Q: What does r²SCAN give for hexagonal Ca2Rh6GaSnGe2 (P-6m2, No. 187)?
A: The calculated energy band gap is 0.00 eV.

Task: estimate the r²SCAN result for rhombohedral Sr2HgI4 (R-3m, No. 166).
Answer: harmonic average of the effective mass of holes over crystal directions 0.958 m_0

Task: estimate the PET-MAD-S 1.6 (machine-learned potential) result for tetragonal Sr2Cd2SiGe (P4mm, No. 99).
Answer: G_VRH 31.91 GPa, modulus of elasticity (Hill average) 78.23 GPa, C11 90.02 GPa, C12 19.32 GPa, C13 32.12 GPa and C33 80.71 GPa

Task: estimate the PBEsol result for rhombohedral Sn7SSe5Te (R3m, No. 160).
Answer: mass per unit volume 6.196 g/cm^3, average nearest-neighbor distance 2.958 Å, a-axis length 4.222 Å, c 72.15 Å and average distance from the Sn site to its first coordination shell 2.971 Å

Q: What does optB86b-vdW give for NaCl-type ScS (-0.75% uniaxial deformation along [001]) (remark: without LO-TO splitting)?
A: The highest optical phonon frequency at Γ is 336 cm^-1.

Q: What does r²SCAN give for rhombohedral TiCoGe2Si2 (R3m, No. 160)?
A: The ΔEf is -0.24 eV per atom.

Task: estimate the HSE06 result for orthorhombic Mg2CdHgS2Se2 (Pmm2, No. 25).
Answer: ΔEf -1.00 eV per atom

Task: estimate the PBEsol+SOC result for orthorhombic Gd4P3Sb (Cmmm, No. 65).
Answer: N(E) within ~0.2 eV of EF 0.131 states/eV per atom, maximum spin magnetic moment on a single atom 6.753 μ_B and max. abs. orbital moment on a single atom 0.033 μ_B

Task: estimate the HSE06 result for tetragonal HgZnTe2 (I-42d, No. 122) (at 1.5 gigapascals).
Answer: lowest zone-center optical phonon frequency (negative if imaginary) 28.66 cm^-1

Task: estimate the HSE06 result for MoN (P63/mmc) (+2.4% biaxial strain in the (11-20) plane, other dimensions held).
Answer: N(E) within ~0.2 eV of EF 0.295 states/eV per atom, strain-induced change in total energy 32.96 meV per atom and mean in-plane stress σ∥ (positive = tensile) 21.21 GPa

Q: What does PBEsol give for orthorhombic Al3PAs2 (Imm2, No. 44) (remark: without LO-TO splitting)?
A: The highest optical phonon frequency at Γ is 417 cm^-1.

Task: estimate the r²SCAN result for In2GaAlSbP3 (Pm).
Answer: electron effective mass 0.18 m_0